Computed values

At the DFT (r2SCAN) level, CuTi2(PO4)3 (R-3c) shows a G of 52.3 GPa, a modulus of elasticity in tension of 138 GPa, a lateral contraction ratio ν of 0.32, a ρ of 3.33 g/cm^3, a bulk modulus of elasticity of 127 GPa and a universal anisotropy index (5G_V/G_R + K_V/K_R − 6) of 0.60.